Simulation summary

r2SCAN meta-GGA run on orthorhombic CaLaRh2Al (space group Imm2, No. 44) finished: Al quadrupolar coupling constant CQ (absolute value) = 13.9 MHz, frequency of the uppermost Al NQR line = 4.05 MHz